Computed values

1. CH₃ dissociation into CH₂ and H on CoSi₂(110): non-spin-polarized r2SCAN+rVV10//rev-vdW-DF2 (remark: the same calculation in rev-vdW-DF2 missed its lab check; these minima needn't be the lowest) E_TS − E_min, with min the local minimum just before the transition state 0.610 eV, activation energy for the back reaction from the local minimum just after the saddle point 0.329 eV
2. the reaction MoOF4* + BH2* → MoOF3* + BH2F* on Mo(110): non-spin-polarized r2SCAN+rVV10//rev-vdW-DF2 in VASP (remark: the same calculation in rev-vdW-DF2 missed its lab check; these minima needn't be the lowest) E_TS − E_min, with min the local minimum just before the transition state 0.906 eV, activation energy for the back reaction from the local minimum just after the saddle point 0.796 eV